First-principles data

hexagonal Ta<sub>4</sub>C<sub>2</sub>PS (space group P-6m2) by SOGGA11 -> enthalpy of formation -0.96 eV/atom
orthorhombic NbTa<sub>2</sub>Ru<sub>3</sub> (space group Cmmm) by GGA-PBEsol -> enthalpy of formation -0.18 eV/atom